{"compound": "NbMoW2Te8", "space_group": "Pm", "method": "r2SCAN+D3(BJ)-ATM", "remark": "doubtful: it includes the strain energy of another functional's geometry", "ΔE_mix vs. Pm NbW3Te8 and Pm NbMo3Te8 [meV/atom]": 0.564}